First-principles data

1. trigonal Sn3Ge3Si2 in P3m1, +1% biaxial strain in the (11-20) plane: r²SCAN density of electronic states g(E) within roughly 0.2 eV on either side of the Fermi level 0.038 states/eV per atom
2. TaNb3CB3 in R3m: MACE-MPA-0 (machine-learned potential) K_0 294 GPa